DFT results

La2In9Ga3 in Cm
functional: PET-OMat-S (machine-learned potential)
VRH shear modulus G: 21.60 GPa
Young's modulus (Voigt–Reuss–Hill average): 56.17 GPa
highest Γ-point phonon frequency of the simulation cell: 196.8 cm^-1
ΔE_mix vs. P4/nbm LaIn₆ and P4/nbm LaGa₆: 14.37 meV/atom
ν (Hill average): 0.300
longitudinal sound speed in the polycrystalline material: 3.315 km s⁻¹

NaTh₃ in No. 221
functional: DFT-PBEsol
VRH shear modulus G: 22.22 GPa
Young's modulus (Voigt–Reuss–Hill average): 57.85 GPa
ΔE_mix vs. Fm3̄m Th and Fm3̄m Na: 429.3 meV/atom
ν (Hill average): 0.302
longitudinal sound speed in the polycrystalline material: 2.821 km s⁻¹
transverse elastic wave velocity in the polycrystal: 1.503 km s⁻¹